Calculated properties

DFT-PBEsol run on tetragonal Cr₂TaNbF₁₂ (space group I4/mmm) (remark: doubtful: the cell and its end members may not have kept one structure) finished: mixing enthalpy with respect to P4/mmm CrTaF₆ and P4/mmm CrNbF₆ = -10.11 meV atom⁻¹